Simulation summary

| formula | symmetry | theory | result |
|---|---|---|---|
| orthorhombic Mg5Ga3 | Fmmm | DFT (r2SCAN) | unscreened plasma energy of free electrons 7.61 eV; least unscreened plasma energy over polarisations 6.92 eV; lowest plasmon 12.66 eV; plasmonic quality −ε1/ε2 at 633 nm 0.93; sunlight absorbed by an opaque piece 18 %; daylight through a 10 nm film 13 % |
| triclinic Rh3BSb | P-1 | DFT (r2SCAN) | unscreened plasma energy of free electrons 2.90 eV; least unscreened plasma energy over polarisations 2.05 eV; lowest plasmon 20.97 eV; sunlight absorbed by an opaque piece 44 %; daylight through a 10 nm film 24 %; width of hyperbolic range 0.00 eV |
| orthorhombic V12WSi3 | Pmmm | DFT (r2SCAN) | unscreened plasma energy of free electrons 2.06 eV; lowest plasmon 21.55 eV; plasmonic quality −ε1/ε2 at 633 nm 0.13; sunlight absorbed by an opaque piece 35 %; daylight through a 10 nm film 16 %; width of hyperbolic range 0.00 eV |
| orthorhombic Ca3Pd4Bi8 | Pbam | r2SCAN+rVV10 | unscreened plasma energy of free electrons 3.33 eV; least unscreened plasma energy over polarisations 2.49 eV; lowest plasmon 13.80 eV; plasmonic quality −ε1/ε2 at 633 nm 0.40; sunlight absorbed by an opaque piece 38 %; daylight through a 10 nm film 28 % |
| tetragonal Y2WRu5B2 | P4/mbm | DFT (r2SCAN) | unscreened plasma energy of free electrons 3.49 eV; least unscreened plasma energy over polarisations 2.95 eV; lowest plasmon 13.62 eV; sunlight absorbed by an opaque piece 45 %; daylight through a 10 nm film 15 %; width of hyperbolic range 0.00 eV |
| tetragonal Hf3Mn2Cu | P4/mmm | DFT (r2SCAN) | unscreened plasma energy of free electrons 4.79 eV; least unscreened plasma energy over polarisations 4.01 eV; lowest plasmon 16.60 eV; plasmonic quality −ε1/ε2 at 633 nm 0.04; sunlight absorbed by an opaque piece 43 %; daylight through a 10 nm film 36 % |
| ZrNb2Al5 | I4/mmm | DFT (r2SCAN) | unscreened plasma energy of free electrons 3.92 eV; least unscreened plasma energy over polarisations 2.74 eV; lowest plasmon 17.58 eV; sunlight absorbed by an opaque piece 42 %; daylight through a 10 nm film 19 %; width of hyperbolic range 0.00 eV |
| tetragonal Ca2MgNi4P3 | P-4m2 | DFT (r2SCAN) | unscreened plasma energy of free electrons 3.94 eV; lowest plasmon 16.72 eV; plasmonic quality −ε1/ε2 at 633 nm 0.18; sunlight absorbed by an opaque piece 45 %; daylight through a 10 nm film 40 %; width of hyperbolic range 0.00 eV |